NbCo4Pt (space group No. 216)
functional: DFT-r2SCAN
remark: doubtful; without LO-TO splitting
maximum zone-center phonon frequency (no LO-TO splitting): 346 cm^-1

B5N3As2 (space group No. 8), ε_biax = +2% in the (001) plane
functional: DFT-PBEsol
density of states within about 0.2 eV of the Fermi energy: 0.018 states/eV per atom
E_strained − E_unstrained: 9.876 meV atom⁻¹
⟨σ∥⟩ (tension positive): 9.196 GPa

La4Ni8AgPtSb6 (space group No. 121)
functional: SevenNet-0 (machine-learned potential)
formation enthalpy: -0.64 eV atom⁻¹

TaFeN4 (space group No. 18), at the lattice parameters of FeRuN4
functional: DFT-HSE06
theoretical Eg: 0.00 eV

ScInAl2O6 (space group No. 8), at the lattice parameters of InGaAl2O6
functional: DFT-HSE06
theoretical minimum direct energy gap: 4.712 eV

Os2Al3Ga (space group No. 5)
functional: DFT-PBEsol
Hill shear modulus: 116.8 GPa
modulus of elasticity (Hill average): 294.1 GPa
VRH Poisson's ratio: 0.259
longitudinal acoustic velocity (polycrystalline average): 5.828 km/s
transverse sound velocity vt of the polycrystalline aggregate: 3.323 km/s

HfIrSi (space group No. 62)
functional: optB88-vdW
density of states within about 0.4 eV of the Fermi energy: 0.506 states/eV per atom

Sc7V2Te2 (space group No. 44)
functional: DFT-PBEsol
formation enthalpy: -0.28 eV atom⁻¹